Calculated properties

- wurtzite ZnO, substitutional cerium on the zinc site, net charge +2 per defect, number density 1 x 10^20/cm^3, scattering by free charge carriers excluded: PBEsol (partly with r²SCAN force constants) + T-matrix and Boltzmann transport (remark: the same calculation in r2SCAN missed its lab check on dopants that give free carriers; the longest shear waves are probably too slow) average mass-only phonon-defect scattering rate at 0.5 THz 0.017 ns⁻¹, average mass-only phonon-defect scattering rate at 1 THz 0.32 ns⁻¹